BeZn4SeTe4 in Imm2 (+0.5% biaxial strain in the (100) plane) was studied in DFT (r2SCAN), where its softest optical mode frequency at q = 0 (negative if unstable) equals 46.16 1/cm, its average high-frequency dielectric constant equals 7.398 and its n∞ (orientational average) equals 2.720.

Within SevenNet-l3i5 (machine-learned potential), TiCuZnAl in F-43m is found to have a softest optical mode frequency at q = 0 (negative if unstable) of 150.5 1/cm.

Ca3Sb2S4Te2 in R-3m was studied in HSE06+D3(BJ), where its softest optical mode frequency at q = 0 (negative if unstable) equals 29.79 1/cm.

Within DFT (r2SCAN), Be3MgS2Se2 in #160 is found to have a softest optical mode frequency at q = 0 (negative if unstable) of 52.72 1/cm, an average high-frequency dielectric constant of 5.003, a n∞ (orientational average) of 2.237 and a ne − no of 0.006.

Cs2KRhH6 in #225 was studied in hybrid DFT (HSE06), where its softest optical mode frequency at q = 0 (negative if unstable) equals 67.10 1/cm.

Within DFT (LDA), CdAs2 in #98 (uniaxial strain ∥ [001]: -0.8%) is found to have a softest optical mode frequency at q = 0 (negative if unstable) of 48.22 1/cm.

TiNH in F-43m was studied in rev-vdW-DF2, where its softest optical mode frequency at q = 0 (negative if unstable) equals -250.6 1/cm.

AsTeBr in P63mc was studied in PET-OMat-S+D3(BJ) (machine-learned potential), where its softest optical mode frequency at q = 0 (negative if unstable) equals 23.50 1/cm, its Tr(κL)/3 at 300 K equals 2.782 W m-1 K-1, its 300 K lattice thermal conductivity (LTC) transverse to the c axis equals 3.821 W m-1 K-1, its phonon thermal conductivity along the c-axis at 300 K equals 0.705 W m-1 K-1 and its average lattice thermal conductivity of the isotopically pure crystal at 300 K equals 2.806 W m-1 K-1.